At the PET-MAD-S 1.6 (machine-learned potential) level, Cd2SSe (space group P4/mmm) (at p = 2 GPa) shows a cell volume per atom of 21.0 Å³ per atom.
At the DFT-LDA level, LiFeP (space group P4/nmm) (under uniaxial strain of +3% in the [001] direction) shows a cell volume per atom of 12.8 Å³ per atom.